DFT results

Crystal  Case  Theory  Distance between H and its nearest Si neighbour [Å]  Interatomic distance r_H–Si (2nd nearest Si) [Å]  H–Si distance (3rd nearest Si atom) [Å]
beta-Si3N4  H_N center, 2c (on the threefold axis) N site, charge +2  DFT-r2SCAN  1.75  1.77  2.70